In2GeSiO7 in Cm, -1% biaxial strain in the (001) plane; SevenNet-0 (machine-learned potential); volume per atom: 12.8 A^3/atom
AlCuIrCo in I-4m2; SevenNet-l3i5 (machine-learned potential); G_VRH: 42.55 GPa; VRH-averaged elastic modulus E: 119.2 GPa; C11: 238.1 GPa; C12: 228.5 GPa; C13: 159.9 GPa; C33: 244.3 GPa
In2TeO in Ima2; HSE06@PBE; calculated energy band gap: 1.10 eV
Y2GeSiO7 in Cm, +1% [001] uniaxial strain; DFT (PBEsol); calculated minimum direct band gap: 4.458 eV
ScGe2SbTe5 in P3m1; r2SCAN meta-GGA (remark: doubtful: it includes the strain energy of another functional's geometry); enthalpy of formation: -0.42 eV atom⁻¹
In3PSb2 in I4/mmm; r2SCAN meta-GGA; lattice parameter along the a axis: 4.185 angstrom; lattice parameter c: 17.75 angstrom; mass density: 6.612 g/cm³; mean distance to the closest neighbouring atom: 2.830 angstrom; minimum first-shell distance around Sb: 2.974 angstrom; maximum distance from Sb to its first-shell neighbors: 3.198 angstrom
SnSiC2 in P63mc, -1.6% biaxial strain in the (0001) plane; DFT (PBE); lattice parameter along the a axis: 3.288 angstrom; lattice parameter c: 11.10 angstrom; mass density: 5.461 g/cm³; mean distance to the closest neighbouring atom: 1.952 angstrom; minimum first-shell distance around Si: 1.863 angstrom; maximum distance from Si to its first-shell neighbors: 1.986 angstrom
GePbC in P3m1; PET-OMAD-S (machine-learned potential); enthalpy of formation: 0.88 eV atom⁻¹
ordered Cd0.75Zn0.25S0.25Se0.75 in Pm, ε_biax = +1.6% in the (001) plane; PBE0@PBE; calculated minimum direct band gap: 2.096 eV
Al2GaP3 in P3m1; GFN1-xTB (tight binding); volume per atom: 21.8 A^3/atom
PdNi3GeSi3 in Pm, -2% uniaxial strain along [010]; DFT (PBE); lattice parameter along the a axis: 5.424 angstrom; unit-cell edge length b: 3.326 angstrom; lattice parameter c: 5.903 angstrom; mass density: 6.851 g/cm³; mean distance to the closest neighbouring atom: 2.345 angstrom; minimum first-shell distance around Si: 2.261 angstrom
MnCrP2 in Pnnm; DFT (PBEsol); volume per atom: 11.8 A^3/atom